DFT results

Cd5ZnTe2S2Se2 (space group #8) / PET-OMat-S (machine-learned potential) / E_form: -0.6 eV atom⁻¹
Hf4SnPbAs6 (space group #121), keeping the Hf4PbGeAs6 lattice / GGA-PBEsol / lowest Γ-point phonon frequency excluding acoustic modes (imaginary reported as negative): 54.87 1/cm
niobium dioxide (NbO2) (space group #8) / r2SCAN+D3(BJ) / electronic density of states near the Fermi level (within about 0.4 eV): 0.438 states/eV per atom
Ta7Mo (space group #65), -1.6% (010) biaxial strain / HSE / average volume per atom: 17 Å³ per atom